First-principles data

orthorhombic AlSiP$_3$ (Pnma) by DFT-r2SCAN → total magnetic moment per atom 0.00 μB/atom
monoclinic TlSbO$_2$ (Cc) by DFT-r2SCAN → total magnetic moment per atom 0.00 μB/atom
Ti8CN4 (P-4m2) by DFT-r2SCAN → total magnetic moment per atom 0.00 μB/atom
Sn5Se4S (R-3m) by optB86b-vdW → total magnetic moment per atom 0.00 μB/atom
rhombohedral Zn$_2$InAl$_3$O$_8$ (R$\bar{3}$m) by DFT-r2SCAN → total magnetic moment per atom 0.00 μB/atom
TaWSi4 (P4/nmm) by DFT-r2SCAN → total magnetic moment per atom 0.00 μB/atom
tetragonal ordered In$_{0.8}$Al$_{0.2}$ (I4/m) by r2SCAN+rVV10 → total magnetic moment per atom 0.00 μB/atom
orthorhombic KInAs$_4$ (Fdd2) by DFT-r2SCAN → total magnetic moment per atom 0.00 μB/atom
tetragonal LiTi$_4$N$_4$ (I4/m) by DFT-r2SCAN → total magnetic moment per atom 0.00 μB/atom
2H-WTe$_2$ by DFT-HSE06 → total magnetic moment per atom 0.00 μB/atom
VB2O4 (Cc) by r2SCAN+U → total magnetic moment per atom 0.00 μB/atom
Ba2Ni3N2 (Cmce) by DFT-r2SCAN (remark: the magnetic order is undecided) → total magnetic moment per atom 0.17 μB/atom
rhombohedral HoAl$_3$ (R$\bar{3}$m) by DFT-r2SCAN (remark: 4f moments left out) → total magnetic moment per atom 0.00 μB/atom
monoclinic Cs$_3$SrSiS$_4$Br (P2$_1$/c) by DFT-r2SCAN → total magnetic moment per atom 0.00 μB/atom
monoclinic CaLu$_2$O$_4$ (P2/m) by DFT-HSE06 → total magnetic moment per atom 0.00 μB/atom
monoclinic La$_2$GaN$_3$ (C2/c) by DFT-r2SCAN → total magnetic moment per atom 0.00 μB/atom